| crystal | symmetry | case | method | result |
|---|---|---|---|---|
| β-Si3N4 | P63/m | P on Si's site next to P on Si's site, charge 0, Cs symmetry | RPBE at r2SCAN's lattice | shortest P–N bond length at the defect 1.552 Å |
| quartz (SiO2) | P3_221, #154 | N-P pair (N_O–P_Si), charge 0, C1 symmetry | HSE06 at r2SCAN's lattice | phosphorus–nitrogen bond distance in the defect center 1.514 Å |